Within optB88-vdW//r²SCAN+rVV10, the reaction SiMe2(NMe2)2 → SiMe2(NMe2)* + NMe2* (SiMe2(NMe2)2 = bis(dimethylamino)dimethylsilane) on bare tungsten(110) (surface cell area 1.13 nm²) (remark: not checked against measurements) is found to have a ΔE, separated reactants → adsorbed products, annealed surface of -2.83 eV.
Within rev-vdW-DF2, CH$_3$NH$_2$* → CH$_2$NH$_2$* + H* on the Al-terminated Al$_3$Ti(110) surface (remark: not checked against measurements) is found to have a reaction energy for separately adsorbed reactants and products of 0.38 eV.
The reaction TiCl4 → TiCl3* + Cl* on bare ruthenium(0001) (surface cell area 1.01 nm²) was studied in optB88-vdW//r²SCAN+rVV10 (remark: not checked against measurements; other bonds change too), where its ΔE, separated reactants → adsorbed products equals -2.93 eV.
Within rev-vdW-DF2, HCHO* → CH$_2$* + O* on the Al-terminated θ-CuAl$_2$(001) surface (remark: not checked against measurements) is found to have a reaction energy for separately adsorbed reactants and products of -1.66 eV.
Within RPBE//r²SCAN+rVV10, the reaction nPrCOOH → C4H7O2* + H* (by O-H scission; nPrCOOH = butanoic acid) on bare copper(111) (surface cell area 0.88 nm²) (remark: not checked against measurements) is found to have a ΔE, separated reactants → adsorbed products, annealed surface of 0.23 eV.
The etch step (*N)3SiF + H2O(g) → (*N)2SiF(OH) + *NH (H2O breaking the Si-N back bond) on amorphous Si$_3$N$_4$ surface bearing 4.3 fluorine atoms and 4.3 NH groups per square nanometer (cleavage of the 1.80 Å bond of the Si initially coordinated by F at 1.58 Å and N at 1.73, 1.77 and 1.80 Å, cell area 1.16 nm²) was studied in RPBE//r²SCAN+rVV10 (remark: not checked against measurements; its edge-sharing tetrahedra may be unusually reactive; one patch of a glass that a learned potential made; one site of one small amorphous model; the surface is metastable, as it has a lower form), where its reaction energy from separated reactants to product equals -1.14 eV.
*MoF$_6$ + *B → *MoF$_5$ + *BF on Mo(110) was studied in RPBE//rev-vdW-DF2 (remark: this method puts whole depositions too far uphill; an adsorbed state has a lower form, perhaps behind a barrier), where its reaction energy for separately adsorbed reactants and products equals -2.17 eV.
Within rev-vdW-DF2//r²SCAN+rVV10, the reaction O-[C10H23Si]* + Ru(EtCp)2 → O-Ru(EtCp)* + [C10H23Si]EtCp (Ru(EtCp)2 = bis(ethylcyclopentadienyl)ruthenium) at a full inhibitor layer of (dimethylamino)dimethyl(octyl)silane (bound by SiMe2(nOct)(NMe2) + H* → SiC10H23* + C2H7N; 0.7 per nm²) on methylated a-SiO$_2$ slab modeling SiOCH, bearing 2.8 Si-CH$_3$ groups and 1.4 OH groups per nm² (surface cell area 1.45 nm²) (remark: not checked against measurements; one patch of a glass that a learned potential made; the slab may have a lower form) is found to have a ΔE, separated reactants → adsorbed products of 2.77 eV and a reaction energy from the separated reactants to the separated products of 3.61 eV.